Simulation summary

Ba2SrO3 (Immm), Ba on Sr's site by r²SCAN with HSE06 band edges -> (1+/0) charge transition level above the VBM 0.07 eV
3C-SiC (No. 216), As(Si) by DFT-HSE06 (remark: further charges may be stable) -> (1+/0) charge transition level above the VBM 2.19 eV [experimental value: SiC (4H, P63mc): defect level below the conduction band = 67 meV, or 0.067 eV (for As, donor, hexagonal site, Hall effect)]
Ba3(VO)2(PO4)4 (No. 2), O(i) by r²SCAN with HSE06 band edges -> (2+/1+) charge transition level above the VBM 0.37 eV
ordered Ga0.875Al0.125Sb (No. 216), H(i) by DD-RSH-CAM -> (1+/1-) charge transition level above the VBM 0.35 eV, (1+/1-) charge transition level below the CBM 0.68 eV
SrMgSi (Pnma), Si vacancy by DFT-HSE06 (remark: further charges may be stable) -> (2+/1+) charge transition level above the VBM 0.21 eV, (2+/1+) charge transition level below the CBM 0.15 eV
SrZn2As2 (P-3m1), Zn on As's site by DFT-HSE06 -> (1-/2-) charge transition level above the VBM 1.01 eV, (1-/2-) charge transition level below the CBM 0.14 eV
Na2HfSi2O7 (P-1), Na vacancy, site 2i at 0.24 0.39 0.11 by DD-RSH-CAM (remark: further charges may be stable) -> (1+/0) charge transition level above the VBM 2.04 eV, (1+/0) charge transition level below the CBM 6.75 eV
YVO4 (I41/amd), interstitial V by DD-RSH-CAM (remark: further charges may be stable) -> (4+/3+) charge transition level above the VBM 1.41 eV, (3+/1+) charge transition level above the VBM 3.11 eV
PbSe (No. 63), v(Pb) by DFT-HSE06 -> (2+/0) charge transition level above the VBM 0.34 eV, (2+/0) charge transition level below the CBM 0.99 eV, (0/2-) charge transition level above the VBM 0.37 eV, (0/2-) charge transition level below the CBM 0.96 eV
Ag2MgGeO4 (No. 82), N(O) by DD-RSH-CAM -> (0/1-) charge transition level above the VBM 2.73 eV, (0/1-) charge transition level below the CBM 0.68 eV
alpha-Al2O3 (No. 167), Ta(Al) by r²SCAN with HSE06 band edges -> (2+/1+) charge transition level above the VBM 4.58 eV, (2+/1+) charge transition level below the CBM 3.51 eV, (1+/0) charge transition level above the VBM 5.63 eV, (1+/0) charge transition level below the CBM 2.46 eV
CuInTe2 (No. 122), Cu(In) by DFT-HSE06 (remark: further charges may be stable) -> (1-/2-) charge transition level above the VBM 0.36 eV, (1-/2-) charge transition level below the CBM 0.66 eV
ZnGa3ON3 (No. 1), O(N), site 1a at 0.15 0.33 0.44 by r²SCAN with HSE06 band edges -> (1+/0) charge transition level above the VBM 2.58 eV
Li8PbO6 (No. 148), Pb(i) by DFT-HSE06 (remark: further charges may be stable) -> (4+/2+) charge transition level above the VBM 1.70 eV, (4+/2+) charge transition level below the CBM 2.39 eV, (2+/0) charge transition level above the VBM 3.06 eV, (2+/0) charge transition level below the CBM 1.03 eV
alpha-YSF (No. 129), N(S) by DFT-HSE06 -> (2+/1+) charge transition level above the VBM 0.66 eV, (2+/1+) charge transition level below the CBM 1.62 eV, (1+/1-) charge transition level above the VBM 0.97 eV, (1+/1-) charge transition level below the CBM 1.32 eV
roterbärite (BiCuPdSe3), Bi(Pd) by DFT-HSE06 -> (1+/0) charge transition level above the VBM 0.47 eV, (1+/0) charge transition level below the CBM 0.54 eV, (0/1-) charge transition level above the VBM 0.51 eV, (0/1-) charge transition level below the CBM 0.49 eV